DFT results

Compound, System, Method, Remark, Energy ΔE relative to a phase-separated mixture of 0.667 MgO (B1) and 0.333 ZnO (B4) [meV per formula unit]
NaCl-type MgO–ZnO superlattice with (110) orientation, "period of 2 + 1 cation planes, relaxed to zero stress", PBEsol, not checked against measurements, 61.0